DFT results

formula & method & minimum optical phonon frequency ω_min at the Γ point (imaginary modes negative) [cm⁻¹] \\
\hline
cubic perovskite RbPbI3 & PET-OMAD-S (machine-learned potential) & -32.69 \\